Calculated properties

barylite-1O (Be₂BaSi₂O₇) by r2SCAN meta-GGA → volumetric mass density 4.01 g/cm3, energy relative to competing phases -39 meV/atom, cohesive energy of the solid 6.40 eV atom⁻¹ [measured: Be2BaSi2O7 (barylite, Pna21): density = 4.046 g/cm³]